| formula | space group | system | method | remark | largest spin moment on one atom [μB] |
|---|---|---|---|---|---|
| orthorhombic MoBiO4 | No. 30 | (010) slab, 8.1 Å film | r2SCAN | doubtful: differences from other cells or methods may come from unequal k-meshes, smearings or other settings | 1.792 |
| Na3FeF6 | P21/c | - | r2SCAN | - | 4.169 |
| orthorhombic NiB4O7 | No. 63 | - | WC | - | 1.627 |
| monoclinic TiGaF5 | No. 15 | Sc dopant on a Ti site (ScTi), 1 in 4 | HSE06 | doubtful: differences from other cells or methods may come from unequal k-meshes, smearings or other settings | 0.486 |
| mcbirneyite (Cu3V2O8) | - | - | HLE16 | - | 0.489 |
| CuCrGeS4 | C2/m | - | r2SCAN | - | 2.746 |
| InMnI3 | - | (110)-oriented film, about 8 Å thick (on the ordered crystal's own axes) | r2SCAN | not the ground state | 4.402 |
| AgCo2GaF8 | Cmmm | - | LAK | not the ground state | 2.745 |
| rhombohedral NiGeO3 | No. 148 | (11-20) slab, 4.9 Å film | r2SCAN | - | 1.645 |
| tetragonal NdOBr | No. 129 | - | r2SCAN | - | 2.890 |
| trigonal KBaVF6 | No. 156 | - | mTASK | - | 1.977 |
| cubic Ac2VAlO6 | No. 225 | - | r2SCAN | - | 1.621 |
| monoclinic Cu2NiSnO4 | No. 10 | - | WC | - | 1.530 |
| monoclinic TiMnO4 | No. 13 | - | PBEsol | not the ground state | 2.456 |
| tetragonal YUO4 | No. 141 | - | PBEsol | - | 0.890 |
| Na2ScCrSe4 | P2/m | - | r2SCAN | - | 3.091 |
| rhombohedral Mg2CrMn3S8 | No. 166 | - | HISS | - | 2.955 |
| Sr2FeTaO6 | - | (010)-oriented film, about 11 Å thick, with S for the outermost O | HSE06 | doubtful: the result may owe much to the strain of another method's geometry | 4.152 |
| SrNiTeO6 | P312 | (11-20) surface, 5.0 Å film | r2SCAN | - | 0.939 |
| monoclinic CuMnBr6 | No. 12 | - | SOGGA11 | - | 2.908 |
| Ca2MnO4 | - | (010)-oriented film, about 14 Å thick (on the ordered crystal's own axes), with Pb for the outermost Ca | PBEsol | - | 2.572 |
| tetragonal KMoPO5Cl | No. 129 | (100) slab, 12.9 Å film | HSE06 | - | 0.495 |
| LiFePb2O6 | - | (010)-oriented film, about 8 Å thick (on the ordered crystal's own axes) | HSE06 | not the ground state | 3.466 |
| monoclinic FeTa2S6 | No. 12 | 2D form, 2 layers | HISS | - | 2.210 |